Q: What does PBEsol give for the (010) facet of D011 nickel trialuminide (11.0 Å thick)?
A: The DOS near EF (about ±0.2 eV) is 0.349 states/eV per atom.

Q: What does LDA give for a neutral Li interstitial in Sn₂SiC (#160) (cell size N_atoms = 28)?
A: The DOS near EF (about ±0.4 eV) is 0.266 states/eV per atom.

Q: What does PBE give for the (010) facet of tantalum niobium tungsten carbide (TaNbWC₃) (#44) (6.7 Å thick)?
A: The work function is 3.74 eV.

Task: estimate the mBJ result for Sb substituting for S (next to 3 Hg and 1 Zn) in MgHgZn2S4 (P3m1) (1 in 16) (remark: doubtful: the moment doesn't fit the electron count, so bands are partly filled on this k-mesh).
Answer: M_tot per cell 0.778 μB and largest local spin magnetic moment μ_spin 0.187 μB

Task: estimate the PBEsol result for the Lu-Sc-Os compound LuSc₃Os₈ (#156).
Answer: average volume per atom 16.5 Å³/atom

Task: estimate the PBE result for the (0001) surface of rhombohedral Sb (R-3m) (11.0 Å film).
Answer: work function 4.20 eV
Experimentally, Sb (R-3m) has a work function of 4.56 eV (mean of literature values, surface cleanliness less certain).

Q: What does PBE+D3(BJ) give for CdZnSeTe (Pmm2)?
A: The calculated largest spacing between adjacent energy levels near the Fermi level is 0.490 eV and the calculated electronic gap between occupied and empty levels is 0.490 eV.

Q: What does PET-MAD-S 1.6 (machine-learned potential) give for Al₈GeP₇ (#8) (near configuration)?
A: The E(pair) − E(isolated defects) is -0.551 eV.

Q: What does vdW-DF-C09 give for the (100) facet of MnP-type tungsten phosphide (#62) (11.4 Å thick)?
A: The DOS near EF (about ±0.2 eV) is 0.458 states/eV per atom.

Task: estimate the LDA result for the (100) facet of TiGeSi (#43) (3.7 Å thick).
Answer: DOS near EF (about ±0.4 eV) 0.746 states/eV per atom

Task: estimate the SCAN result for a neutral Rb vacancy in rock-salt rubidium hydride (32-atom simulation cell, H-rich chemical potentials) (remark: doubtful: it includes the strain energy of another functional's geometry).
Answer: ΔEf 2.70 eV

Task: estimate the PBE+D3(BJ) result for a free-standing 2D crystal of ordered In₀.₅Ga₀.₅Se (#160) (layer count 1) (remark: doubtful).
Answer: conduction band minimum below the vacuum level 4.45 eV